compound  symmetry  functional  VB1–VB2 splitting [eV]
monoclinic In₂HfI₂Br₄  #12  r2SCAN+rVV10  0.25
orthorhombic BaMgTaN₃  #63  DFT (r2SCAN)  0.00
monoclinic KBaNbSe₄  #11  r2SCAN+rVV10  0.01
monoclinic CaYAgS₃  #12  DFT (r2SCAN)  0.62
rhombohedral TlIrCl₆  #166  r2SCAN+rVV10  0.00
triclinic YBi₁₅Ti₁₂O₄₈  #1  DFT (r2SCAN)  0.02
monoclinic RbKBeI₄  #11  r2SCAN+rVV10  0.01
monoclinic La₂BiH₃  #12  DFT (r2SCAN)  0.02
Pb2YPaS6  R3  r2SCAN+rVV10  0.09
RbPaS3  Pm-3m  r2SCAN+rVV10  0.00
NaTaTeO6  P-31c  DFT (r2SCAN)  0.00
K3AgMgCl6  R-3m  r2SCAN+rVV10  0.00
cubic Na₃SbS₃  #198  DFT (r2SCAN)  0.00
monoclinic Mg₃Hf₂ZrN₆  #12  DFT (r2SCAN)  0.00
trigonal Ca₁₀(AsO₄)₆Se  #147  DFT (r2SCAN)  0.00
tetragonal KNaO  #129  DFT (r2SCAN)  0.00